Calculations on YSc$_{2}$Rh$_{3}$ (P4/mmm) with HSEsol yield an average DOS within approximately ±0.4 eV of the Fermi level of 0.285 states/eV per atom. With DFT-HSE06, we obtain for the AuSn$_{5}$P$_{4}$(001) surface (I4/mmm) (13.8-Å-thick slab) (remark: doubtful: it includes the strain energy of another functional's geometry) a surface formation energy of 0.37 J m-2. Calculations on Sc$_{3}$As$_{2}$Se (Immm) with PET-OMat-S (machine-learned potential) yield a bulk modulus B of 84 GPa. With DFT-HSE06, we obtain for Pb$_{12}$S$_{10}$TeSe (C2/m) a ρ of 7.600 g/cm³, a mean nearest-neighbor separation of 2.955 Å, an a-axis length of 14.14 Å, a lattice constant b of 12.81 Å, a lattice parameter c of 7.379 Å and an angle between the a and c axes of the conventional cell of 99.91 deg. Calculations on a neutral titanium-on-zinc antisite in TiNbZn$_{4}$ (F-43m) (24-atom supercell, referenced to the pure elements) with DFT-PBEsol yield a defect formation energy of 0.50 eV. With DFT-PBEsol, we obtain for Ta$_{4}$Ru$_{2}$NiPdSn$_{4}$ (I-4) a bulk modulus B of 174 GPa. With mBEEF, we obtain for Sc$_{6}$RuP$_{2}$ (P31m) an average DOS within approximately ±0.4 eV of the Fermi level of 0.989 states/eV per atom. With DFT-PBEsol, we obtain for a neutral oxygen monovacancy in Ba$_{2}$ZrRuO$_{6}$ (Fm-3m) (30-site supercell) an average DOS within approximately ±0.4 eV of the Fermi level of 0.340 states/eV per atom, a spin polarization near E$_{F}$ of -62.97 %, a total spin magnetic moment of the cell of 6 Bohr magnetons and a largest on-site spin moment of 1.300 Bohr magnetons. With DFT-r2SCAN, we obtain for the (110) surface of FeNiCu2 (P4mm) (3.5 Å film) a work function Φ of 4.56 eV. Calculations on the V$_{2}$Pt$_{3}$(110) surface (I4/mmm) (7.6-Å-thick slab) with HSEsol (remark: doubtful: it includes the strain energy of another functional's geometry) yield a surface formation energy of 3.04 J m-2. With HSEsol, we obtain for the (001) surface of Ti2Rh (I4/mmm) (4.8 Å film) a work function Φ of 3.78 eV. With DFT-HSE06, we obtain for CaCu$_{2}$Al$_{2}$ (I4/mmm) an average DOS within approximately ±0.4 eV of the Fermi level of 0.394 states/eV per atom. Calculations on lutetium on the yttrium site in Y$_{2}$ScGa$_{2}$ (P4/mbm) (substitution level 1/12) with DFT-HSE06 (remark: doubtful: it includes the strain energy of another functional's geometry) yield a ΔE$_{sub}$ of 0.16 eV. Calculations on Ti$_{5}$C$_{4}$O (Immm) with DFT-PBEsol yield a Debye characteristic temperature from elastic data of 933.7 K. With SevenNet-0 (machine-learned potential), we obtain for Hf$_{2}$TiIrO$_{8}$ (Cmm2) an atomic volume of 11.9 A^3/atom. Calculations on RhPtPd$_{6}$ (P4/mmm) with DFT-r2SCAN yield an a-axis length of 3.894 Å and a lattice parameter c of 7.801 Å. With DFT-PBEsol, we obtain for RuAgO$_{4}$ (P-1) a lowest optical-branch frequency at the BZ center (negative for an imaginary mode) of 65.52 1/cm. Calculations on neutral boron at an interstitial site in CaPdGa$_{2}$Ge (I4mm) (25-site supercell) with DFT-HSE06 yield an average DOS within approximately ±0.4 eV of the Fermi level of 0.196 states/eV per atom. With r2SCAN0, we obtain for CaH4O2Cl2 (C2/m) a strong-absorption onset (α = 10 μm⁻¹) of 8.547 eV, a R at 589 nm of 4.141 %, a n at 589 nm of 1.511, an optical constant k at λ = 589 nm of 0.000, a n at 193 nm of 1.654 and an optical constant k at λ = 193 nm of 0.000. Calculations on copper on the iridium site (next to 2 In and 10 Ir) in Ir$_{8}$In (I4/mmm) (substitution level 1/24) with HSEsol yield an average DOS within approximately ±0.4 eV of the Fermi level of 0.733 states/eV per atom. With DFT-PBEsol, we obtain for LaScHfPt2 (I-4m2) a formation energy per atom of -0.94 eV per atom. With DFT-PBEsol, we obtain for tin on the phosphorus site (next to 4 In) in ordered In$_{0.4}$Al$_{0.6}$P (I-4m2) (substitution level 1/25) (remark: doubtful: the moment doesn't fit the electron count, so bands are partly filled on this k-mesh) a total spin magnetic moment of the cell of 0.561 Bohr magnetons and a largest on-site spin moment of 0.078 Bohr magnetons. Calculations on a neutral silver-on-palladium antisite (site 1 of 4) in FePd$_{9}$Ag$_{2}$ (P4/mmm) (24-atom supercell, referenced to the pure elements) with DFT-r2SCAN (remark: doubtful: it includes the strain energy of another functional's geometry) yield a defect formation energy of 0.47 eV. With DFT-r2SCAN, we obtain for CaPdRuGe$_{2}$ (I-4m2) an average DOS within approximately ±0.4 eV of the Fermi level of 0.374 states/eV per atom.